Calculations on rock-salt AgCl (Fm-3m) with PBE with ACBN0's U's yield a theoretical band gap by ACBN0 of 2.66 eV. Experiment gives it a band gap of 3.25 eV (indirect).